Task: estimate the r2SCAN, with half a hole result for Sc$_2$NCl$_2$ (P$\bar{3}$m1, trigonal) (element: N, hole: half).
Answer: first inflection of the N K edge with half a hole 398.8 eV, first peak of the N K edge with half a hole 399.2 eV, cross-section at the first peak of the N K edge with half a hole 2.004 Mb and tallest peak of the N K edge with half a hole 401.3 eV